{"compound": "AgBrCl", "system": "neutral V_Cl defect in a sheet, supercell of 36 atoms", "method": "r2SCAN+SOC", "N(E) within ~0.4 eV of E_F [states/eV per atom]": 0.747}